{"formula": "HfZrSi2S2", "sg": "P4mm", "case": "tin at the zirconium position, 1-in-4 replacement", "xc": "PBEsol", "remark": "doubtful", "substitution energy [eV]": 4.84}
{"formula": "TiGeSi", "sg": "F222", "case": "gallium at the germanium position, 1-in-12 replacement", "xc": "LDA", "remark": "doubtful: it includes the strain energy of another functional's geometry", "substitution energy [eV]": 0.15}
{"formula": "rutile VO2", "sg": "P42/mnm", "case": "Cl substituting for O, 1 in 16", "xc": "PBE+rVV10L", "remark": "doubtful: it includes the strain energy of another functional's geometry", "substitution energy [eV]": 2.42}
{"formula": "In6P5Sb", "sg": "Pm", "case": "mercury at the indium position (site 6 of 6), 1-in-12 replacement", "xc": "PET-MAD-S 1.6 (machine-learned potential)", "substitution energy [eV]": 1.20}
{"formula": "zinc-blende silicon carbide", "case": "nitrogen at the carbon position, 1-in-27 replacement", "xc": "PET-OMat-S (machine-learned potential)", "substitution energy [eV]": -1.41}
{"formula": "WSSe", "case": "phosphorus at the sulfur position in a sheet, 1-in-12 replacement", "xc": "PET-OMat-S (machine-learned potential)", "substitution energy [eV]": 1.23}
{"formula": "rock-salt TiN", "sg": "Fm-3m", "case": "Nb substituting for Ti, 1 in 16", "xc": "LDA", "remark": "doubtful: it includes the strain energy of another functional's geometry", "substitution energy [eV]": 1.65}
{"formula": "SiGe", "sg": "R-3m", "case": "arsenic at the silicon position, 1-in-14 replacement", "xc": "WC", "remark": "doubtful: it includes the strain energy of another functional's geometry", "substitution energy [eV]": 0.56}
{"formula": "silver indium sulfide", "sg": "Fdd2", "case": "mercury at the silver position, 1-in-8 doping, with -1% equibiaxial strain parallel to (110)", "xc": "r2SCAN", "substitution energy [eV]": 1.09}
{"formula": "Ru4GeSi3", "sg": "R3", "case": "B substituting for Si, 1 in 12", "xc": "r²SCAN+SOC", "remark": "doubtful: it includes the strain energy of another functional's geometry", "substitution energy [eV]": 1.83}
{"formula": "rhombohedral Al4C3", "sg": "R-3m", "case": "N substituting for C (5-fold site), under +1.5% of biaxial strain in the (0001) plane, 1 in 12", "xc": "SevenNet-0 (machine-learned potential)", "substitution energy [eV]": -3.16}
{"formula": "wurtzite CdS", "sg": "P63mc", "case": "Br substituting for S, under +0.75% of biaxial strain in the (0001) plane, 1 in 18", "xc": "LDA", "substitution energy [eV]": 0.62}